First-principles data

Rb3Mg2HgBi3 (space group Pmmn)
functional: r2SCAN+rVV10
shear modulus: 12 GPa
Young's modulus: 30 GPa

orthorhombic Cs2MoO(P2O7) (space group Pba2)
functional: r2SCAN+U
formation energy: -2.4 eV per atom

Rb2CuSbBr6 (space group Fm-3m)
functional: HSEsol
calculated least direct gap: 2.38 eV
density: 4.45 g/cm³

cubic TcSBr (space group F-43m), no spin
functional: r2SCAN+rVV10
calculated band gap: 0.0 eV

monoclinic Tl4Mn3Se5 (space group Cm)
functional: r2SCAN+rVV10
largest atomic moment: 4.16 μB
magnetisation: 0.00 T
lead of parallel spins over the best other order: -210.5 meV per magnetic atom

tetragonal Ba2Cr2V3O9 (space group P4/mmm)
functional: DFT (PBE)
density: 6.17 g/cm³
energy above competing phases: 96 meV/atom
cohesive energy: 5.83 eV/atom
states at Fermi level: 0.41 per eV per atom

monoclinic Mn2SiO4 (space group Pc)
functional: r2SCAN meta-GGA
formation energy: -2.4 eV per atom
expt.: Mn2SiO4 (olivine, Pnma): formation enthalpy = -1732.7 kJ/mol (298.15 K)

tetragonal CaWO4
functional: r2SCAN, fully quasi-harmonic
mean linear thermal expansion at 300 K in the full quasi-harmonic approximation by r2SCAN: 12.7 10⁻⁶/K
expt.: linear thermal expansion coefficient = 14.1 10⁻⁶/K (scheelite, polycrystal, 298 to 1123 K, dilatometry)